Computed values

## pristine (100) surface of TiN, reaction HfI4 → HfI3* + I*, 1.16 nm² cell
r2SCAN+rVV10 results
Hf-I distance at the transition state (a bond that the reaction breaks): 4.32 Å
lower bound on the transition state's imaginary frequency: 33 cm-1
zero-point correction to the transition-state energy (relative to the separated reactants): 0.02 eV